Calculated properties

We ran DFT-r2SCAN on the Si_Ge defect in GeSnV6 in Pm-3 (1 in 4) and found that its substitution energy is -0.47 eV.
We ran DFT-PBEsol on Ca substituting for Sr (next to 7 Zn) in Sr4MgZn3 in Pmm2 (1 in 16) and found that its substitution energy is -0.04 eV.
We ran DFT-r2SCAN on the Sb_Ge defect (site 4 of 5) in C6Ge5Si3 in Cm (1 in 15) and found that its substitution energy is 2.32 eV.
We ran r²SCAN+SOC on the Ga_In defect in CInZr3 in Cmcm (1 in 6) and found that its substitution energy is -0.33 eV.
We ran DFT-r2SCAN on Am-site Zr in rhombohedral AmSb in R-3m, rhombohedral (1 out of 14) (remark: doubtful: it includes the strain energy of another functional's geometry) and found that its substitution energy is 0.15 eV.
When the Si_P defect in AtPSr2 in R-3m (1 in 7) is calculated with DFT-HSE06 (remark: doubtful: it includes the strain energy of another functional's geometry), the substitution energy is 3.08 eV.
We ran DFT-PBEsol on the Te_Bi defect in BiFr3 in Fm-3m (1 in 8) and found that its substitution energy is -1.07 eV.
We ran DFT (LDA) on the Hg_Zn defect in CaCu8Zn4 in C2/m (1 in 8) (remark: doubtful: it includes the strain energy of another functional's geometry) and found that its substitution energy is 0.72 eV.
When F substituting for O in BaSr3Sb2O in I4mm (1 in 5) is calculated with DFT-HSE06, the substitution energy is 0.20 eV.
When the Nb_Ti defect in Ga4TbTi2 in I4/mmm (1 in 8) is calculated with MACE-MPA-0 (machine-learned potential), the substitution energy is 0.19 eV.
We ran DFT-r2SCAN on boron substituting for copper in stannite-type Cu2HgSnTe4 (1-in-8 replacement) and found that its substitution energy is 3.05 eV.
We ran DFT-PBEsol on Lu substituting for Sc (next to 3 La and 9 Sc) in La2Sc3 in R-3m (1 in 21) and found that its substitution energy is -0.03 eV.